{"compound": "WLi2NaO4", "space_group": "I-42m", "method": "MN15-L", "density of states within about 0.2 eV of the Fermi energy [states/eV per atom]": 0.482}
{"compound": "Cu4CoSr", "space_group": "P-6m2", "method": "GAM", "magnetic moment per atom [μB per atom]": 0.19}
{"compound": "TiZr2Se3Te3", "space_group": "P3m1", "method": "rev-vdW-DF2", "mean atomic volume [Å3/atom]": 26.3}
{"compound": "ZrRu5VN7", "space_group": "R3m", "method": "DFT (PBEsol)", "calculated band gap [eV]": 0.00}
{"compound": "MoPtSe4", "space_group": "C2/m", "method": "r²SCAN+rVV10", "mean atomic volume [Å3/atom]": 21.4}
{"compound": "Ag2CuSn2", "space_group": "I4/mmm", "method": "DFT (PBEsol)", "bulk modulus K [GPa]": 74}
{"compound": "B4PNSb2", "space_group": "Pmm2", "method": "DFT (r2SCAN)", "density [g cm⁻³]": 5.233, "average nearest-neighbor distance ⟨d_NN⟩ [angstrom]": 2.008, "lattice parameter a [angstrom]": 3.341, "b [angstrom]": 3.343, "c [angstrom]": 9.423, "mean bond length between the N site and its 4 nearest neighbours [angstrom]": 1.866}
{"compound": "SnAl8", "space_group": "I4/mmm", "method": "r²SCAN+rVV10", "density of states within about 0.2 eV of the Fermi energy [states/eV per atom]": 0.384}